DFT results

PBEsol on HSE06 geometries gives Mg on Ti's site next to interstitial H in tetragonal SrTiO3 in I4/mcm (charge 0, spin 1/2, about C1 symmetry, nucleus: Sr with 12 O at 2.61 to 2.92 Å, 2.81 Å from the atom with the most spin) (remark: this charge is never the stable one; some of the distortion may be the host's own; the isotropic part lacks core polarization) an isotropic HFC of ⁸⁷Sr of 2.40 MHz and a b(⁸⁷Sr) (hyperfine convention A∥ = a + 2b) of -0.12 MHz.